Computed values

r²SCAN+rVV10 on rev-vdW-DF2 geometries run on unfunctionalized Cu2O(111), ordered monolayer of the alcohol C18H38O (R-OH → RO* + H*, R = octadecyl, H* on a surface anion), 3.23 molecules per square nanometre, with 1 in the computational cell (remark: not checked against measurements; a non-stoichiometric surface may be more stable; protons moved, so the layer isn't quite the equation's product; includes a rearrangement of the surface) finished: ΔE_rxn per molecule (vs uncoated surface + gas, negative if favourable) = -2.61 eV
rev-vdW-DF2 run on bare Mo(110), ordered monolayer of the phosphonic acid C12H27O3P (R-PO(OH)2 → RPO3* + H2, R = dodecyl), 3.58 molecules per nm², 1 per cell (remark: not checked against measurements) finished: ΔE_rxn per molecule (vs uncoated surface + gas, negative if favourable) = -4.26 eV, areal reaction energy ΔE/A (uncoated surface and gas as reference, ΔE < 0 favorable) = -15.2 eV/nm², work function of the bare surface = 4.86 eV
optB88-vdW on rev-vdW-DF2 geometries run on α-Al2O3(0001) hydroxylated to 15.3 bridge-bonded OH per nm², ordered monolayer of the aminosilane C6H17NSi (O-H* + R-SiMe2(NMe2) → O-SiMe2R* + HNMe2, R = ethyl), 2.56 molecules per square nanometre, with 2 in the computational cell (remark: not checked against measurements) finished: ΔE_rxn per molecule (vs uncoated surface + gas, negative if favourable) = -0.76 eV
optB88-vdW on rev-vdW-DF2 geometries run on bare Ru(0001), ordered monolayer of the thiol C8H18S (R-SH → RS* + ½ H2, R = octyl), 3.97 molecules per nm², 1 per cell (remark: not checked against measurements) finished: ΔE_rxn per molecule (vs uncoated surface + gas, negative if favourable) = -2.89 eV
BEEF-vdW on rev-vdW-DF2 geometries run on pristine anatase TiO2(101), ordered monolayer of the carboxylic acid C7H6O2 (R-COOH → RCOO* + H*, R = phenyl, H* on a surface anion), 5.17 molecules per square nanometre, with 2 in the computational cell (remark: not checked against measurements; protons moved, so the layer isn't quite the equation's product) finished: ΔE_rxn per molecule (vs uncoated surface + gas, negative if favourable) = -0.80 eV
BEEF-vdW on rev-vdW-DF2 geometries run on Si(100)-(2×1), with one H on each dimer atom, ordered monolayer of the alkene C4H8 (Si-H* + R-CH=CH2 → Si-CH2CH2R*, R = ethyl), 3.38 molecules per nm², 2 per cell (remark: not checked against measurements) finished: ΔE_rxn per molecule (vs uncoated surface + gas, negative if favourable) = -1.27 eV
optB88-vdW on rev-vdW-DF2 geometries run on clean Cu(111) single-crystal surface, ordered monolayer of the carboxylic acid C3H6O2 (R-COOH → RCOO* + ½ H2, R = ethyl), 3.64 molecules per square nanometre, with 1 in the computational cell (remark: not checked against measurements) finished: ΔE_rxn per molecule (vs uncoated surface + gas, negative if favourable) = -0.85 eV
optB88-vdW on rev-vdW-DF2 geometries run on clean monoclinic HfO2(001), ordered monolayer of the carboxylic acid C19H38O2 (R-COOH → RCOO* + H*, R = octadecyl, H* on a surface anion), 2.53 molecules per square nanometre, with 2 in the computational cell (remark: not checked against measurements; includes a rearrangement of the surface) finished: ΔE_rxn per molecule (vs uncoated surface + gas, negative if favourable) = -4.57 eV